With transition-state theory on rev-vdW-DF2//r2SCAN+rVV10, we obtain for the reaction Sn-O-H* + GaMe3 → Sn-O-GaMe2* + CH4 (next cycle's ligand exchange; following O-H* + SnCl4 → O-SnCl3* + HCl and then O-SnCl3* + H2O → O-SnCl2(OH)* + HCl and then O-SnCl2(OH)* + H2O → O-SnCl(OH)2* + HCl and then O-SnCl(OH)2* + H2O → O-Sn(OH)3* + HCl; the grafted Sn is bonded to one O and one OH of the surface) on hydroxylated α-cristobalite SiO2(101) (single silanols, 4.9 OH/nm²) (simulation cell of area 1.63 nm²) (remark: r2SCAN+rVV10 missed its lab check on barriers; the starting surface has a lower form) a log10 of the barrier-crossing rate in s⁻¹ per vacant site from the gas phase at 100 °C and 1 Torr of 3.1, a log10 of the barrier-crossing rate in s⁻¹ per vacant site from the gas phase at 200 °C and 1 Torr of 2.5, a log10 of the barrier-crossing rate in s⁻¹ per vacant site from the gas phase at 300 °C and 1 Torr of 2.2, a log10 of the barrier-crossing rate in s⁻¹ per vacant site from the gas phase at 400 °C and 1 Torr of 2.0, a decadic logarithm of the unimolecular rate constant (s⁻¹) for reaction of the adsorbed complex at 100 °C of 4.8 and a decadic logarithm of the unimolecular rate constant (s⁻¹) for reaction of the adsorbed complex at 200 °C of 6.4.